[ωB97M-V/SMD//B3LYP-D4 with no outer waters] aqueous [WO(O2)2(H2O)2], distorted pentagonal bipyramidal, singlet, ligand bound by 4 O; ligand, in any protonation state: peroxide: lowest Wiberg bond order from W to the ligand's O = 0.68, highest Wiberg bond order from W to the ligand's O = 0.75, Wiberg index of the tungsten–oxo bond = 1.79, smallest W–O(water) Wiberg bond index (WBI) = 0.21, highest Wiberg bond index (WBI) between W and a coordinated water molecule = 0.35
[ωB97M-V/SMD//B3LYP-D4 with no outer waters] [WO(HO2)(O2)2(H2O)]⁻(aq), distorted pentagonal bipyramidal, singlet, ligand bound by 5 O, protonated at O; ligand, in any protonation state: peroxide (remark: a structure keeps a stray imaginary mode): lowest Wiberg bond order from W to the ligand's O = 0.61, highest Wiberg bond order from W to the ligand's O = 0.70, Wiberg index of the tungsten–oxo bond = 1.73, WBI(W–OH₂) = 0.15